Computed values

Formula & Symmetry & Functional & Result \\
\hline
hexagonal TcOs$_2$ & No. 194 & r²SCAN & inverse absorption coefficient α⁻¹ at 30.4 nm from time-dependent density functional theory 20.2 nm; inverse absorption coefficient α⁻¹ at 58.4 nm from time-dependent density functional theory 3.6 nm; R(30.4 nm) from TDDFT 0.78 %; R(58.4 nm) from TDDFT 42.8 % \\
orthorhombic Rb$_2$Se$_2$S & No. 36 & DFT-LDA & inverse absorption coefficient α⁻¹ at 30.4 nm from time-dependent density functional theory 74.3 nm; inverse absorption coefficient α⁻¹ at 58.4 nm from time-dependent density functional theory 11.2 nm; R(30.4 nm) from TDDFT 0.37 %; R(58.4 nm) from TDDFT 6.4 %; absorption length ratio L$_{abs}$(30.4 nm)/L$_{abs}$(58.4 nm) 6.6 \\
monoclinic LiBeCl$_3$ & No. 12 & DFT-LDA & inverse absorption coefficient α⁻¹ at 30.4 nm from time-dependent density functional theory 350.9 nm; inverse absorption coefficient α⁻¹ at 58.4 nm from time-dependent density functional theory 11.1 nm; R(30.4 nm) from TDDFT 0.33 %; R(58.4 nm) from TDDFT 8.6 %; absorption length ratio L$_{abs}$(30.4 nm)/L$_{abs}$(58.4 nm) 31.7 \\
Cs2MoCl6 & I4/mmm & DFT-LDA & inverse absorption coefficient α⁻¹ at 30.4 nm from time-dependent density functional theory 85.5 nm; inverse absorption coefficient α⁻¹ at 58.4 nm from time-dependent density functional theory 10.3 nm; R(30.4 nm) from TDDFT 0.26 %; R(58.4 nm) from TDDFT 12.5 %; absorption length ratio L$_{abs}$(30.4 nm)/L$_{abs}$(58.4 nm) 8.3 \\
tetragonal EuS$_2$ & No. 140 & DFT-LDA & inverse absorption coefficient α⁻¹ at 30.4 nm from time-dependent density functional theory 37.0 nm; inverse absorption coefficient α⁻¹ at 58.4 nm from time-dependent density functional theory 15.1 nm; R(30.4 nm) from TDDFT 0.75 %; R(58.4 nm) from TDDFT 4.5 %; absorption length ratio L$_{abs}$(30.4 nm)/L$_{abs}$(58.4 nm) 2.4 \\
Eu2OsRh4B4 & Fmmm & DFT-LDA & inverse absorption coefficient α⁻¹ at 30.4 nm from time-dependent density functional theory 14.9 nm; inverse absorption coefficient α⁻¹ at 58.4 nm from time-dependent density functional theory 7.0 nm; R(30.4 nm) from TDDFT 1.58 %; R(58.4 nm) from TDDFT 12.3 % \\
MgBeCl4 & P-42c & DFT-LDA & inverse absorption coefficient α⁻¹ at 30.4 nm from time-dependent density functional theory 371.6 nm; inverse absorption coefficient α⁻¹ at 58.4 nm from time-dependent density functional theory 12.5 nm; R(30.4 nm) from TDDFT 0.25 %; R(58.4 nm) from TDDFT 7.6 %; absorption length ratio L$_{abs}$(30.4 nm)/L$_{abs}$(58.4 nm) 29.7 \\
tetragonal EuPt$_3$B & No. 99 & DFT-LDA & inverse absorption coefficient α⁻¹ at 30.4 nm from time-dependent density functional theory 11.2 nm; inverse absorption coefficient α⁻¹ at 58.4 nm from time-dependent density functional theory 6.1 nm; R(30.4 nm) from TDDFT 2.4 %; R(58.4 nm) from TDDFT 13.1 % \\
trigonal NiCu$_5$Al$_6$ & No. 164 & r²SCAN & inverse absorption coefficient α⁻¹ at 30.4 nm from time-dependent density functional theory 29.3 nm; inverse absorption coefficient α⁻¹ at 58.4 nm from time-dependent density functional theory 18.5 nm; R(30.4 nm) from TDDFT 0.37 %; R(58.4 nm) from TDDFT 7.7 % \\
triclinic MgBe$_2$Cl$_6$ & No. 2 & DFT-LDA & inverse absorption coefficient α⁻¹ at 30.4 nm from time-dependent density functional theory 324.3 nm; inverse absorption coefficient α⁻¹ at 58.4 nm from time-dependent density functional theory 11.5 nm; R(30.4 nm) from TDDFT 0.35 %; R(58.4 nm) from TDDFT 9.4 %; absorption length ratio L$_{abs}$(30.4 nm)/L$_{abs}$(58.4 nm) 28.3 \\
orthorhombic OsB$_2$ & No. 59 & DFT-LDA & inverse absorption coefficient α⁻¹ at 30.4 nm from time-dependent density functional theory 24.4 nm; inverse absorption coefficient α⁻¹ at 58.4 nm from time-dependent density functional theory 5.2 nm; R(30.4 nm) from TDDFT 1.61 %; R(58.4 nm) from TDDFT 36.5 % \\
LiMgCl3 & R3 & DFT-LDA & inverse absorption coefficient α⁻¹ at 30.4 nm from time-dependent density functional theory 348.2 nm; inverse absorption coefficient α⁻¹ at 58.4 nm from time-dependent density functional theory 12.7 nm; R(30.4 nm) from TDDFT 0.25 %; R(58.4 nm) from TDDFT 8.2 %; absorption length ratio L$_{abs}$(30.4 nm)/L$_{abs}$(58.4 nm) 27.3 \\